Computed values

HSE06+D3 gives MnGe2Se4 (C2/m) a ΔHf of -0.5 eV per atom.
r2SCAN gives NiBe7Sn8As16 (I-4) a ΔHf of -0.2 eV per atom.
HSE06 gives Sr6ZrO8 (Fm-3m) a ΔHf of -3.0 eV per atom.
r2SCAN+rVV10 predicts that Al2IrO6 (P321) has a ΔHf of -2.1 eV per atom.
r2SCAN predicts that ordered Pb4Mg0.25Zn0.75TiNb2O12 (Cm) has a ΔHf of -2.3 eV per atom.
r2SCAN predicts that Ca9Sn3O2 (P-3m1) has a ΔHf of -1.4 eV per atom.
r2SCANh predicts that Ag16Cd8RhSi7O32 (P1) has a ΔHf of -1.4 eV per atom.
r2SCAN predicts that HfTe4 (P4/mcc) has a ΔHf of -0.6 eV per atom.
r2SCAN+rVV10 gives Sc2CuAl (P4/mmm) a ΔHf of -0.4 eV per atom.
r2SCAN+rVV10 gives ErTl7 (Fm-3m) a ΔHf of -0.1 eV per atom.
r2SCAN predicts that Sc2Ti2O7 (Fd-3m) has a ΔHf of -3.5 eV per atom.
r2SCAN predicts that Li3Sc(BO3)2 (P21/c) has a ΔHf of -2.8 eV per atom.
r2SCAN+rVV10 gives SrTi(PO4)2 (C2/c) a ΔHf of -3.0 eV per atom.
r2SCAN predicts that TiNbCu (P4/nmm) has a ΔHf of -0.1 eV per atom.
HSE06 predicts that NaCu3O2 (Ibam) has a ΔHf of -0.7 eV per atom.
HSE06+D3 gives Ga7AlAs8 (F-43m) a ΔHf of -0.4 eV per atom.
r2SCAN predicts that ErPdSn (P-62m) has a ΔHf of -1.0 eV per atom.
r2SCANh gives Li16Tl15Zn16MnS32 (P1) a ΔHf of -0.9 eV per atom.
r2SCAN+rVV10 predicts that Cu2CdSiS4 (Pmn21) has a ΔHf of -0.6 eV per atom.
PBEsol gives Sc3Si5 (P-62m) a ΔHf of -0.7 eV per atom. Experimentally, Sc3Si5 (AlB2 type, P6/mmm) has a formation enthalpy of -569 kJ/mol (298 K).
r2SCAN predicts that Sr24Ca7MnO32 (R3m) has a ΔHf of -3.0 eV per atom.
r2SCAN+rVV10 gives Nd3Pt2 (R-3) a ΔHf of -1.0 eV per atom.
r2SCAN gives hexagonal Fe3Sn a ΔHf of 0.1 eV per atom.
r2SCAN+U predicts that LiPbCoO4 (Imma) has a ΔHf of -1.4 eV per atom.